{"compound": "monoclinic Al₇BN₈", "space_group": "Cm", "system": "Naᵢ, alloy with an ordered atomic arrangement", "method": "DD-RSH-CAM", "remark": "this charge state isn't settled", "closest sodium–nitrogen distance, charge state +1 [angstrom]": 2.01, "closest sodium–boron distance, charge state -1 [angstrom]": 2.03, "closest sodium–nitrogen distance, charge state -3 [angstrom]": 2.07}
{"compound": "InAl7N8", "space_group": "Cm", "system": "Na on Al's site, an ordered alloy, on the 2a site with 4 N neighbours at a mean 1.91 Å", "method": "DFT-r2SCAN", "closest sodium–nitrogen distance, charge state -1 [angstrom]": 2.21, "displacement of Na from the lattice site in charge state -1 [angstrom]": 0.03, "closest sodium–nitrogen distance, charge state -2 [angstrom]": 2.20, "displacement of Na from the lattice site in charge state -2 [angstrom]": 0.04}